First-principles data

We ran HSE06+D3 on C<sub>16</sub>H<sub>12</sub>Te<sub>2</sub> [No. 4] and found that its volume is 12 Å³ per atom.
When C<sub>8</sub>H<sub>8</sub>O<sub>2</sub>Te<sub>2</sub> [No. 2] (ε<sub>biax</sub> = +1% in the (001) plane) is calculated with r2SCAN+D3(BJ)-ATM, the energy relative to the unstrained cell is 0.163 meV/atom and the mean in-plane stress, positive in tension is 0.214 GPa.
When Mo3Co4Ni5 [P4/mmm] (-1.5% uniaxial strain along [110]) is calculated with PET-OMat-S (machine-learned potential), the volume is 12 Å³ per atom.
We ran r2SCAN on Cd4 Hg1 Se3 Te2 [No. 8] (ε<sub>biax</sub> = +1.5% in the (100) plane) (remark: doubtful: the gap is so narrow that the bands may be crossed or inverted) and found that its calculated smallest direct gap is 0.070 eV.
When Cu2 Ga4 In1 [No. 12] (ε<sub>biax</sub> = +1.5% in the (100) plane) is calculated with r2SCAN, the volume is 18 Å³ per atom.
When Cr3 Ge1 [No. 225] is calculated with MACE-MPA-0 (machine-learned potential), the longitudinal speed of sound in a polycrystal is 5.165 km/s, the transverse speed of sound in a polycrystal is 2.320 km/s and the elastic Debye temperature is 338.0 K.
When ZrTiWTe6 [P-31m] is calculated with PET-MAD-S 1.6 (machine-learned potential) (remark: doubtful: it includes the strain energy of another functional's geometry), the formation energy is -0.6 eV per atom.
We ran PBEsol on Co3Cu [P-6m2] (-0.8% biaxial strain in the (0001) plane) and found that its strain normal to the (0001) plane is 0.518 %.
When MgLaAgSi2 [I-4m2] is calculated with HSE06, the calculated band gap is 0.0 eV.
We ran SCAN0 on Br4 Ge1 [No. 15] (P = 8 GPa) and found that its calculated smallest direct gap is 4.827 eV.
We ran LDA on PdNiGe [P4/nmm] and found that its density of states within about 0.2 eV of the Fermi level is 0.158 states/eV per atom.
We ran PBEsol+DMFT on CoAg [P4/nmm] and found that its calculated band gap is 0.0 eV.